First-principles data

N₃PV [Amm2] by r2SCAN meta-GGA -> elastic constant C44 34.5 GPa, elastic constant C55 89.5 GPa, elastic constant C66 87.4 GPa